Within HSE06@PBE, SnGeSb₄Te₈ in Cm, No. 8 (remark: doubtful: the step to a band edge, which was taken from another method's bands, may not hold here) is found to have a calculated band gap of 0.2 eV. Sb₄S₃Te₃ in Cm, No. 8 was studied in r²SCAN (remark: doubtful: it includes the strain energy of another functional's geometry), where its formation energy equals -0.1 eV per atom.